DFT results

Within MS-PBEl, VHf4C5 (space group R-3m) is found to have a density of states within about 0.4 eV of the Fermi level of 0.252 states/eV per atom.

niobium(II) oxide (space group Pm-3m) was studied in AM05+U, where its density of states within about 0.4 eV of the Fermi level equals 0.414 states/eV per atom.

Within r2SCAN meta-GGA, a neutral Ge vacancy (5-fold site) in Sr2Ag4SnGe3 (space group P-4m2) (30-atom cell) is found to have a density of states within about 0.4 eV of the Fermi level of 0.418 states/eV per atom.

Cd substituting for Sn in alpha-SnO (space group P4/nmm) (1 in 16) was studied in rev-vdW-DF2, where its density of states within about 0.4 eV of the Fermi level equals 0.057 states/eV per atom.

Within BEEF-vdW, Ni substituting for Fe (site 2 of 2) in MnFe3Al4 (space group P4/mmm) (1 in 12) is found to have a density of states within about 0.4 eV of the Fermi level of 0.850 states/eV per atom, a spin polarisation near the Fermi level of -38.36 %, a net spin moment of the cell of 15.03 μB and a largest spin moment on one atom of 2.709 μB.

A neutral Pd-on-Mg antisite in Mg2PdBi (space group P4/mmm) (32-atom cell) was studied in r²SCAN+SOC, where its density of states within about 0.4 eV of the Fermi level equals 0.337 states/eV per atom.

Nitrogen-site carbon (site 1 of 5) in ordered Hf0.75Ti0.25N (space group C2/m) (1 out of 24) was studied in BEEF-vdW, where its density of states within about 0.4 eV of the Fermi level equals 0.362 states/eV per atom.

A neutral palladium vacancy in GaPd2Ba (space group Pmmn) (cell size N_atoms = 32) was studied in r2SCAN meta-GGA, where its density of states within about 0.4 eV of the Fermi level equals 0.380 states/eV per atom.

Cl substituting for Br (site 2 of 2) in Rb2TaF2Br4 (space group C2/m) (1 in 16) was studied in DFT (PBEsol), where its density of states within about 0.4 eV of the Fermi level equals 0.313 states/eV per atom.

Within DFT (PBEsol), gold-site palladium (12-fold site) in Au6CaGe2 (space group P4/mmm) (1 out of 24) is found to have a density of states within about 0.4 eV of the Fermi level of 0.322 states/eV per atom.

Within r2SCAN meta-GGA, Re substituting for Mn in L12 Mn3Ge (space group Pm-3m) (1 in 24) is found to have a density of states within about 0.4 eV of the Fermi level of 0.761 states/eV per atom, a spin polarisation near the Fermi level of -31.86 %, a net spin moment of the cell of 74.09 μB and a largest spin moment on one atom of 3.444 μB.

Within r2SCAN meta-GGA, silicon-site tin in Al13Cr4Si4 (space group I-4m2) (1 out of 8) is found to have a density of states within about 0.4 eV of the Fermi level of 0.315 states/eV per atom, a spin polarisation near the Fermi level of 5.82 %, a net spin moment of the cell of 4.614 μB and a largest spin moment on one atom of 0.863 μB.

ordered Hf0.5Ti0.5S0.5Se1.5 (space group P3m1) was studied in HSE06+D3(BJ), where its density of states within about 0.4 eV of the Fermi level equals 0.132 states/eV per atom.

Within DFT-LDA, hexagonal ZrO (space group P-62m) is found to have a density of states within about 0.4 eV of the Fermi level of 0.117 states/eV per atom.

Within DFT-LDA, a neutral titanium vacancy in Ti2ZrScP2 (space group I4mm) (cell size N_atoms = 30) is found to have a density of states within about 0.4 eV of the Fermi level of 0.777 states/eV per atom.

A neutral zirconium vacancy (20-fold site) in Al2CuZr (space group C2/m) (cell size N_atoms = 36) was studied in HISS, where its density of states within about 0.4 eV of the Fermi level equals 0.236 states/eV per atom.